Task: estimate the DFT (r2SCAN) result for BiMg5Sn4 in P4/mmm, no. 123.
Answer: reflectivity (450 nm) 67 %, reflectivity (550 nm) 69 %, reflectivity (633 nm) 76 % and reflectivity (650 nm) 77 %